Calculated properties

Compound & System & Functional & Remark & Fermi level position above the Al$_{0.25}$Ga$_{0.75}$N VBM where the stable charge state changes between 0 and -2 [eV] \\
\hline
Al vacancy near the Si$_3$N$_4$/Al$_{0.25}$Ga$_{0.75}$N interface, polar faces of Al$_{0.25}$Ga$_{0.75}$N & 5.8 Å from interface 1 toward the Al$_{0.25}$Ga$_{0.75}$N bulk, metal-polar (0001) Al$_{0.25}$Ga$_{0.75}$N/Si$_3$N$_4$ boundary, bonds to 4 N & TASK & one site in one model; a metastable level in HSE06; the same calculation in HSE06 missed its lab check & 1.16 \\